Ti4BNS2 (P-3m1), neutral Ti vacancy (6-fold site), 32-atom cell, from the pure elements; WC (remark: doubtful: it includes the strain energy of another functional's geometry); defect formation enthalpy ΔH_f: 5.58 eV
MnP, (100) film, about 8 Å thick, with B for the outermost P; DFT-LDA; magnetic moment: 0.84 μB/atom
Ag5O6I (R-3c, rhombohedral), mercury-on-silver substitution (Hg_Ag) (9-fold site), 1 in 10; MACE-MPA-0 (machine-learned potential); substitution energy: 0.13 eV
aluminum nitride, 2D sheet; rSCAN; conduction band minimum below the vacuum level: 2.22 eV